Crystal & Symmetry & System & Method & Result \\
\hline
Hf1 Ni1 Pt2 & P4/mmm, #123 & scandium atom occupying a hafnium lattice site, 1 in 8 & r2SCAN & lattice constant a 3.933 Å; lattice constant c 3.874 Å; mean distance from the doped site to its 12 nearest neighbours 2.773 Å; change in volume per atom -0.338 % \\
MgSiO3 post-perovskite & Cmcm & - & PBEsol & lattice constant a 2.693 Å; lattice constant b 9.107 Å; lattice constant c 6.667 Å \\
Br5 Cs1 Rb4 & I4/mmm, #139 & - & HSE06 & lattice constant a 4.998 Å; lattice constant c 35.26 Å; density 3.297 g/cm³; mean distance to the nearest neighbour 3.481 Å; shortest distance between two atoms 3.456 Å \\
Cu1 Se2 Te2 & C2/c, #15 & - & PBEsol & lattice constant a 11.31 Å; lattice constant b 5.189 Å; lattice constant c 8.594 Å; density 6.278 g/cm³; mean distance to the nearest neighbour 2.443 Å; β of the conventional cell 90.40 ° \\
As3 Ga5 P1 Sb1 & Cm, #8 & sulfur atom occupying an antimony lattice site, 1 in 5 & r2SCAN & lattice constant a 13.36 Å; lattice constant b 4.034 Å; lattice constant c 9.882 Å; mean distance from the doped site to its 4 nearest neighbours 2.490 Å; change in volume per atom -0.433 % \\
211 MAX phase Nb₂AlC & - & silver atom occupying an aluminum lattice site, 25% Ag & r2SCAN & lattice constant a 3.113 Å; lattice constant c 14.03 Å; mean distance from the doped site to its 12 nearest neighbours 3.049 Å; change in volume per atom 1.260 % \\
Mo1 W6 & I4/mmm, #139 & - & r2SCAN & lattice constant a 3.167 Å; lattice constant c 22.15 Å; density 17.92 g/cm³; mean distance to the nearest neighbour 2.741 Å; shortest distance between two atoms 2.738 Å \\
Al3 Ga2 P4 Sb1 & Imm2, #44 & sulfur atom occupying a phosphorus lattice site (site 3 of 4), 1 in 12 & r2SCAN & lattice constant a 3.957 Å; lattice constant b 3.983 Å; lattice constant c 27.89 Å; mean distance from the doped site to its 4 nearest neighbours 2.464 Å; change in volume per atom -0.084 % \\